Calculated properties

[r2SCAN meta-GGA] AlH2F (P4/mmm): mean atomic volume = 10.2 Å^3/atom
[GGA-PBEsol] ordered PbZr0.5Ti0.5O3 (P4mm), -3% uniaxial strain along [110]: mean atomic volume = 13.4 Å^3/atom